Simulation summary

At the GGA-PBEsol level, trigonal GeSi5 (P3m1) ((0001) in-plane biaxial strain of +2.25%) shows a lattice constant a of 3.955 Å, a lattice constant c of 9.381 Å, a density of 2.784 g/cm³, a mean distance to the nearest neighbour of 2.370 Å, a shortest distance from Ge to its first shell of neighbours of 2.405 Å and a longest distance from Ge to its first shell of neighbours of 2.416 Å.